NbPb2 (Fddd); GGA-PBEsol; mean atomic volume 23.6 Å³/atom
trigonal CaLaPd2As2 (P-3m1), neutral vacant Ca site (VCa), relative to the pure elements, supercell of 24 atoms; PET-OMAD-S (machine-learned potential); formation energy 4.18 eV